Calculated properties

ωB97X-D3(BJ) predicts that the transition state of the gas-phase ligand exchange Pt(acac)2 + BCl3 → Pt(acac)Cl + BCl2OC(CH3)(CHC(CH3)(O)) (singlet path, step 1 of 2; acac: acetylacetonate) has a Pt-O bond length (bond that breaks during the reaction) of 2.02 Å, a Mayer bond order for the platinum–oxygen bond that undergoes cleavage in the reaction of 0.58, a B-Cl bond length (bond that breaks during the reaction) of 1.87 Å, a Mayer bond order for the boron–chlorine bond that undergoes cleavage in the reaction of 0.96, a r_Pt–Cl (bond formed during the reaction) of 2.73 Å and a Mayer bond order for the platinum–chlorine bond established in the course of the reaction of 0.32.